ωB97X-D3(BJ) predicts that the gas-phase protolysis ScCp2Cl + HBr → ScCp2Br + HCl has a newly formed Sc–Br bond distance in product 1 of 2.52 Å, a Mayer bond index for the Sc-Br bond formed in the first product of 0.96, a Hirshfeld charge of Sc in the first product of 0.42 e, a length of the newly formed H–Cl bond in the second product of 1.28 Å and a Mayer bond order of the second product's new hydrogen–chlorine bond of 0.99.

ωB97X-D3(BJ) gives the entrance-channel complex of the gas-phase ScBr$_2$I + HI → ScBrI$_2$ + HBr protolysis (singlet) a Sc–Br separation for the bond that undergoes scission in the reaction of 2.42 Å, a Sc-Br Mayer bond order (bond broken by the reaction) of 1.09, a H–I separation for the bond that undergoes scission in the reaction of 1.62 Å, a H-I Mayer bond order (bond broken by the reaction) of 0.96, a r(Sc–I) for the bond made in the reaction of 2.87 Å and a Mayer bond order of the Sc–I bond formed in the reaction of 0.48.